DFT results

LaIrO3 [Pnma] by DFT (r2SCAN) -> formation energy per atom -2.23 eV atom⁻¹
tetragonal Eu1 Os2 P2 [I4/mmm] by DFT (r2SCAN) -> formation energy per atom -0.79 eV atom⁻¹
trigonal Ba1 O8 Si1 V2 [P3̄] by DFT (r2SCAN) -> formation energy per atom -2.85 eV atom⁻¹
monoclinic O9 Sc2 V4 [P2/c] by r²SCAN+U -> formation energy per atom -2.96 eV atom⁻¹
cubic F6 Mo1 Na1 Rb2 [Fm3̄m] by r²SCAN+U -> formation energy per atom -3.03 eV atom⁻¹
monoclinic Hf3 O8 Sr2 [C2/m] by DFT (r2SCAN) -> formation energy per atom -3.62 eV atom⁻¹
KZnB3O6 [P-1] by DFT (r2SCAN) -> formation energy per atom -2.42 eV atom⁻¹
monoclinic sodium orthoniobate (Na₃NbO₄) [C2/m] by DFT (r2SCAN) -> formation energy per atom -2.44 eV atom⁻¹
orthorhombic Al1 Ba1 La1 O4 [P2₁2₁2₁] by DFT (r2SCAN) -> formation energy per atom -3.41 eV atom⁻¹
orthorhombic Mg2 Ni1 O3 [Immm] by r²SCAN+U -> formation energy per atom -2.45 eV atom⁻¹
monoclinic Ca1 F5 Pd1 [C2/c] by DFT (r2SCAN) -> formation energy per atom -2.64 eV atom⁻¹
cubic lead titanate by DFT (r2SCAN) -> formation energy per atom -2.51 eV atom⁻¹; vs experimental value: PbTiO3 (distorted CaTiO3 type, P4mm): formation enthalpy = -286.5 kcal/mol (298 K)